When Ba3SrMg4 (space group Im-3m) is calculated with GGA-PBEsol, the crystal density is 3.243 g cm⁻³, the mean nearest-neighbor separation is 3.675 Å, the lattice parameter along the a axis is 8.486 Å, the average distance from Ba to its 8 nearest neighbors is 3.675 Å and the average distance from Sr to its 8 nearest neighbors is 3.675 Å.